Computed values

We ran r2SCAN meta-GGA on CdSnO3 in C2/m (-1.2% uniaxial strain along [010]) and found that its longest Sn bond length in the first coordination shell is 2.230 Å and its avg. transverse strain εT is 0.379 %.

We ran DFT (PBEsol) on Ag3Cu3Sn2 in Pmm2 and found that its longest Sn bond length in the first coordination shell is 3.006 Å.

When Ni3Sn4 in C2/m ((001) biaxial strain, ε = +1%) is calculated with DFT (PBE), the longest Sn bond length in the first coordination shell is 3.006 Å and the strain along the (001) plane normal is -0.865 %.

We ran DFT (PBEsol) on SrSnS3 in Pnma (+1.5% uniaxial strain parallel to [100]) and found that its longest Sn bond length in the first coordination shell is 2.625 Å and its avg. transverse strain εT is -0.474 %.

We ran DFT (PBEsol) on Sn3GeSi2N8 in Imm2 and found that its longest Sn bond length in the first coordination shell is 2.151 Å.

When ordered Sn0.125Ge0.875Se in Cm (-1% uniaxial strain parallel to [100]) is calculated with rev-vdW-DF2, the longest Sn bond length in the first coordination shell is 2.816 Å and the avg. transverse strain εT is 0.303 %.

When Ag5CuSn2 in Pmm2 (-1% uniaxial strain along [010]) is calculated with r2SCAN meta-GGA, the longest Sn bond length in the first coordination shell is 3.053 Å and the avg. transverse strain εT is 0.365 %.

We ran DFT (PBEsol) on ordered Sn0.25Si0.75 in Fmm2 ((010) biaxial strain, ε = -1.5%) and found that its longest Sn bond length in the first coordination shell is 2.607 Å and its strain along the (010) plane normal is 1.345 %.